Computed values

cubic SrTiO3 (space group Pm-3m), As substituting for Ti, 1 in 8; DFT (LDA) (remark: doubtful); net μ_spin per cell: 0.005 μ_B; largest local spin magnetic moment μ_spin: 0.000 μ_B
Mg₂TiO₄ (space group Pbam, orthorhombic), niobium at the titanium position, 1 of 4 replaced; r2SCAN0 (remark: doubtful); net μ_spin per cell: 0.333 μ_B; largest local spin magnetic moment μ_spin: 0.161 μ_B
Ga₂Te₅ (space group I4/m, tetragonal), copper at the tellurium position (4-fold site), 1 of 20 replaced; DFT (LDA) (remark: doubtful); net μ_spin per cell: 0.249 μ_B; largest local spin magnetic moment μ_spin: 0.050 μ_B
NiSnF₆ (space group R-3, rhombohedral), indium at the tin position, 1 of 4 replaced; r2SCAN+rVV10; net μ_spin per cell: 9 μ_B; largest local spin magnetic moment μ_spin: 1.938 μ_B
ordered W₀.₂₅Mo₀.₇₅S₁.₇₅Te₀.₂₅ (space group Pm, monoclinic), bismuth at the molybdenum position (site 2 of 3), 1 of 12 replaced; r2SCAN+D3(BJ)-ATM (remark: doubtful: the moment doesn't fit the electron count, so bands are partly filled on this k-mesh); net μ_spin per cell: 0.784 μ_B; largest local spin magnetic moment μ_spin: 0.113 μ_B
Mg₂AgInS₄ (space group I-42m, tetragonal), bismuth at the sulfur position, dopant: Bi, 5%; DFT (LDA); net μ_spin per cell: 0.997 μ_B; largest local spin magnetic moment μ_spin: 0.476 μ_B
ordered ZrBr₂.₅Cl₀.₅ (space group Amm2, orthorhombic), titanium at the zirconium position, 1 of 8 replaced; B3PW91; net μ_spin per cell: 2 μ_B; largest local spin magnetic moment μ_spin: 1.362 μ_B
AuGaS₂ (space group Cc, monoclinic), germanium at the gallium position, 1 of 8 replaced; DFT-r2SCAN; net μ_spin per cell: 1 μ_B; largest local spin magnetic moment μ_spin: 0.174 μ_B